Ir(111), with a quarter layer of O in fcc hollows (2×2), surface Ir atom (bonded to 9 Ir, and to Cl of the adsorbate; 1.2 Å below the adsorbate-free surface's top heavy atom) beside reacted AlMeCl2 (split into AlCl2 (on Ir and O) and CH3 (on O)), coverage 0.98 per nm² / r2SCAN on r2SCAN+rVV10 geometries (remark: other products may be lower) / ground-state Bader charge of Ir: 0.05 e / net Bader charge of the core-ionized iridium atom, core-hole charge included: -0.10 e